Computed values

| compound | symmetry | theory | bulk modulus [GPa] |
|---|---|---|---|
| TiSiC2 | P63mc | DFT (PBEsol) | 187 |